Q: What does r2SCAN meta-GGA give for Ga at the Al position (GaAl) (next to 4 As) in InAl2As2Sb (Imm2, no. 44) (1/10 substitution)?
A: The length of lattice vector a is 4.204 Å, the cell parameter along the b axis is 4.233 Å, the length of lattice vector c is 17.97 Å, the mean dopant-site bond length (CN = 4) is 2.504 Å and the change in cell volume per atom is 0.003 %.

Q: What does DFT (PBEsol) give for Mo3MnAl2 (P4mm, no. 99)?
A: The length of lattice vector a is 3.093 Å, the length of lattice vector c is 8.950 Å, the density ρ is 7.697 g/cm³, the mean nearest-neighbour distance is 2.591 Å and the minimum distance between any two atoms is 2.511 Å.

Q: What does DFT (PBEsol) give for TaVN2 (P-6)?
A: The length of lattice vector a is 5.040 Å, the length of lattice vector c is 5.633 Å, the density ρ is 10.45 g/cm³, the mean nearest-neighbour distance is 1.975 Å and the mean separation ⟨d⟩ between tantalum and its 6 closest neighbors is 2.127 Å.

Task: estimate the DFT (PBE) result for Zr at the Nb position (ZrNb) (site 2 of 2) in NbMoN2 (P3m1, no. 156) (1/8 substitution).
Answer: length of lattice vector a 2.910 Å, length of lattice vector c 11.54 Å, mean dopant-site bond length (CN = 6) 2.299 Å and change in cell volume per atom 0.810 %